DFT results

With HSE06, we obtain for PtSnS (Pca21) a calculated band gap Eg of 1.0 eV.
Calculations on Ba3Dy4O9 (R32, rhombohedral) with HSE06 (remark: 4f levels left out) yield a calculated band gap Eg of 4.7 eV.
With HSE06, we obtain for Li2AuPS4 (I-4, tetragonal) a calculated band gap Eg of 3.1 eV.
With HSE06, we obtain for RbLiCrO4 (P6_3, hexagonal) a calculated band gap Eg of 4.4 eV.
With HSE06, we obtain for RhRuNbO6 (P-31c, trigonal) a calculated band gap Eg of 0.9 eV.
With GW (G₀W₀@r2SCAN), we obtain for Ba2PtO3 (Immm, orthorhombic) a calculated band gap Eg of 1.9 eV.
With r2SCAN+rVV10, we obtain for Ca6In2NS (Fm-3m, cubic) a calculated band gap Eg of 0.3 eV.
Calculations on Ba5Pt2Au (Cmcm, orthorhombic) with r2SCAN yield a calculated band gap Eg of 0.0 eV.
Calculations on Ba3PaF10 (Cmcm, orthorhombic) with HSE06 yield a calculated band gap Eg of 3.2 eV.
Calculations on SrCd2UO6 (R3) with r2SCAN yield a calculated band gap Eg of 2.3 eV.
Calculations on LaYS3 (P21/m) with HSE06 yield a calculated band gap Eg of 1.7 eV.
With r2SCAN+U+rVV10, we obtain for MnGa2Br6 (C2/c) a calculated band gap Eg of 2.7 eV.
Calculations on Sr2Rh3IrGe4 (P-4m2) with r2SCAN yield a calculated band gap Eg of 0.0 eV.
Calculations on Cs3Pa2Se5F2 (I4/mmm, tetragonal) with HSE06 yield a calculated band gap Eg of 1.5 eV.
Calculations on La5Co2Ag (I4/mcm) with r2SCAN yield a calculated band gap Eg of 0.0 eV.
Calculations on SrIrSiO6 (P312) with HSE06 yield a calculated band gap Eg of 1.7 eV.